Q: What does GGA-PBEsol give for zinc incorporated on the iron sublattice (Zn_Fe) in FeAl3Si2 [Pbcn] (25% Zn substitution)?
A: The N(E) within ~0.4 eV of EF is 0.297 states/eV per atom.

Q: What does GGA-PBEsol give for N substituting for O (site 2 of 2) in CaTi4O8 [R-3m] (3.12% N)?
A: The N(E) within ~0.4 eV of EF is 0.495 states/eV per atom.

Task: estimate the r²SCAN+D3(BJ)-ATM+SOC result for Ge substituting for As (8-fold site) in Zr3Ti4As4 [Immm] (12.5% Ge).
Answer: N(E) within ~0.4 eV of EF 0.637 states/eV per atom

Q: What does GGA-PBEsol give for niobium incorporated on the silicon sublattice (Nb_Si) in B2 RuSi (1 of 16 replaced)?
A: The N(E) within ~0.4 eV of EF is 0.253 states/eV per atom.

Task: estimate the AM05 result for a neutral Pd vacancy in Ti6PdAu [Pm-3] (32-atom cell).
Answer: N(E) within ~0.4 eV of EF 1.282 states/eV per atom

Task: estimate the rVV10 result for Ta substituting for W (site 1 of 2) in W2VSnS8 [Cm] (1 in 4).
Answer: N(E) within ~0.4 eV of EF 0.514 states/eV per atom, spin polarisation of the electronic states near the Fermi level -6.36 %, total magnetic moment per cell 1.263 μ_B and largest single-site spin moment (m_max) 0.571 μ_B

Q: What does r²SCAN give for AuInSn [F-43m] (remark: doubtful)?
A: The N(E) within ~0.4 eV of EF is 0.299 states/eV per atom.

Q: What does GAM give for Pd12InSb3 [P4/mmm]?
A: The N(E) within ~0.4 eV of EF is 0.444 states/eV per atom.

Q: What does HSE give for a neutral Pd vacancy (site 5 of 5) in TaFePd14 [P4/mmm] (32-atom cell)?
A: The N(E) within ~0.4 eV of EF is 0.508 states/eV per atom, the spin polarisation of the electronic states near the Fermi level is -24.90 %, the total magnetic moment per cell is 10.07 μ_B and the largest single-site spin moment (m_max) is 3.852 μ_B.

Task: estimate the OFR2 result for MnCo2Al [Fm-3m].
Answer: N(E) within ~0.4 eV of EF 0.647 states/eV per atom, spin polarisation of the electronic states near the Fermi level 63.60 % and largest single-site spin moment (m_max) 2.660 μ_B

Task: estimate the GGA-PBEsol result for a neutral ruthenium antisite on the aluminum site (Ru_Al) (site 4 of 6) in Ru3IrCu2Al6 [P4mm] (48-atom supercell).
Answer: N(E) within ~0.4 eV of EF 0.498 states/eV per atom

Task: estimate the HSE result for cadmium incorporated on the indium sublattice (Cd_In) in Mg2NbIn [P4/mmm] (1 of 8 replaced).
Answer: N(E) within ~0.4 eV of EF 0.305 states/eV per atom

Q: What does r²SCAN give for Ti5V3Cr16 [P-43m]?
A: The N(E) within ~0.4 eV of EF is 0.666 states/eV per atom and the mixing energy relative to TiCr2 and VCr2 in the Fd-3m structure is -13.26 meV/atom.

Q: What does HSE give for mercury incorporated on the gallium sublattice (Hg_Ga) in Ni3Zn3Ga [R-3m] (1 of 4 replaced)?
A: The N(E) within ~0.4 eV of EF is 0.297 states/eV per atom.

Q: What does rVV10 give for TaSe2 [P-6m2]?
A: The N(E) within ~0.4 eV of EF is 0.676 states/eV per atom.

Task: estimate the vdW-DF result for phosphorus incorporated on the nitrogen sublattice (P_N) (4-fold site) in Hf4N5 [I4/m] (1 of 20 replaced).
Answer: N(E) within ~0.4 eV of EF 0.195 states/eV per atom

Q: What does LDA give for Sr4PtAg [P4/mmm]?
A: The N(E) within ~0.4 eV of EF is 0.552 states/eV per atom.

Task: estimate the MS1 result for Sc4As3Se [Pm-3m].
Answer: N(E) within ~0.4 eV of EF 0.244 states/eV per atom

Q: What does GGA-PBEsol give for Mg5ZnIn2 [C2/m]?
A: The N(E) within ~0.4 eV of EF is 0.381 states/eV per atom.

Task: estimate the HISS result for a neutral Mg-on-Cu antisite in Mg3PdCu [Cmcm] (30-atom cell).
Answer: N(E) within ~0.4 eV of EF 0.263 states/eV per atom

Task: estimate the LDA result for manganese incorporated on the titanium sublattice (Mn_Ti) in K2TiSnO6 [P4mm] (1 of 4 replaced) (remark: doubtful).
Answer: N(E) within ~0.4 eV of EF 0.754 states/eV per atom and total magnetic moment per cell 0.000 μ_B

Q: What does r²SCAN give for Hf5Ga6 [Cmmm]?
A: The N(E) within ~0.4 eV of EF is 0.443 states/eV per atom.

Task: estimate the GFN1-xTB (tight binding) result for a neutral missing silicon atom (v_Si) (next to 2 C) in Si2C [I-4m2] (54-atom supercell).
Answer: N(E) within ~0.4 eV of EF 0.127 states/eV per atom

Task: estimate the HISS result for V6RhPd [Pm-3].
Answer: N(E) within ~0.4 eV of EF 0.686 states/eV per atom